## lanthanum indium molybdenum oxide (LaInMo₂O₈) (P-3m1, no. 164)
r²SCAN+U results
average electron effective mass: 1.70 m0

## rubidium tantalum vanadium oxide (RbTaV₂O₈) (Pnma, no. 62)
DFT (r2SCAN) results
average electron effective mass: 2.80 m0